Simulation summary

Crystal	Symmetry	Case	experimental value	Theory	Result
tetragonal Co2B	I4/mcm, No. 140	AFM stacking of FM (001) layers	Co2B (I4/mcm): saturation moment per atom = 0.507 μB (printed per 3d atom)	DFT (PBEsol)	magnetic moment per atom 0.00 μ_B/atom
elpasolite Cs2KGaF6	-	uniaxially strained by +1% along [001]	-	DFT (PBEsol)	cell volume per atom 18.0 Å^3/atom